Calculated properties

| formula | space group | functional | remark | result |
|---|---|---|---|---|
| NiRhV$_6$ | Pm-3, #200 | DFT-r2SCAN | - | volume 12.9 A^3/atom |
| CaN$_4$Si$_2$Zn | I-4, #82 | r2SCAN+D4 | without LO-TO splitting | highest Γ-point phonon frequency 918 1/cm |